Simulation summary

At the PBEsol ΔSCF on r2SCAN geometries level, Cl_{C} in 4H-SiC (4H polytype, charge +1, on the C site with 4 Si at 1.88 to 1.90 Å, atom: Cl with 4 Si at 2.25 to 2.62 Å, part of the defect) (remark: such values missed their lab check, which had only other elements; the ground state's spin is unsure) shows a core-level Cl 2p binding-energy shift (relative to Cl on C's site at charge +3) of -1.12 eV.